DFT results

- (2×2)-O_hcp/Ru(0001) at θ_O = 0.25, surface Ru atom (bonded to H and 9 Ru, and to Si of the adsorbate; 1.1 Å below the adsorbate-free surface's top heavy atom; one of 3 alike) beside reacted trisilylamine (split into H4NSi3 (on O and Ru) and 5 × H (on Ru)), adsorbate coverage of 0.99 per nm²: RPBE ΔSCF on r2SCAN+rVV10 geometries (remark: its lab check passed, but had no case like this; other products may be lower) binding energy of the Ru 3d5/2 photoemission line (zero at the Fermi level, calibrated using one measured line) 279.75 eV, ΔEB(Ru 3d5/2) relative to the substrate line -0.24 eV